rVV10 predicts that Cd3InAlS6 in R3m (on the lattice of Zn3InAlS6) (remark: without LO-TO splitting) has an ω_max(Γ) of 412 cm⁻¹.
PET-OMat-S (machine-learned potential) predicts that CsRhTe2 in #166 (remark: without LO-TO splitting) has an ω_max(Γ) of 190 cm⁻¹.
PET-OMAD-S (machine-learned potential) gives LaIn2Al in #123 (remark: without LO-TO splitting) an ω_max(Γ) of 184 cm⁻¹.
MACE-MPA-0 (machine-learned potential) gives Pd2PtSn in #123 ((001) biaxial strain, ε∥ = -4.5%, ε⊥ = 0) (remark: without LO-TO splitting) an ω_max(Γ) of 239 cm⁻¹.